DFT results

Q: What does HSE06 hybrid DFT give for orthorhombic NbInO₄ (Pnc2, No. 30) (biaxially strained by -1.2% in the (001) plane)?
A: The computed band gap is 4.97 eV.

Task: estimate the DD-PBE0 result for tetragonal ZrGeO₄ (I4₁/a, No. 88).
Answer: computed band gap 6.04 eV

Task: estimate the MACE-MPA-0 (machine-learned potential) result for tetragonal Ca₂SrBaP₂O (I4mm, No. 107) (ε_[001] = +0.5%, uniaxial).
Answer: lowest optical phonon at the zone centre (negative if imaginary) 75.44 cm⁻¹

Task: estimate the HSE06 hybrid DFT result for Hf2TiPt9 (P-3m1).
Answer: density of states within about 0.4 eV of the Fermi level 0.280 states/eV per atom, highest zone-centre vibration of the computed cell 196.4 cm⁻¹ and energy of mixing from TiPt3 and HfPt3 in the Pm-3m structure 8.821 meV/atom

Task: estimate the r²SCAN+rVV10 result for orthorhombic Zn₆S₅Se (C222, No. 21).
Answer: computed band gap 2.48 eV

Q: What does DFT-LDA give for tetragonal Co₂RuW (I-4m2, No. 119)?
A: The density of states within about 0.2 eV of the Fermi level is 1.326 states/eV per atom, the mean Fermi velocity is 2.468 10⁵ m/s, the spin polarisation near the Fermi level is 2.54 % and the largest spin moment on one atom is 0.592 μB.

Q: What does r2SCAN meta-GGA give for TaNb2C3 (P4/nmm)?
A: The formation energy is -0.71 eV per atom.

Task: estimate the WC result for NbRuRhAl (P4mm).
Answer: computed band gap 0.00 eV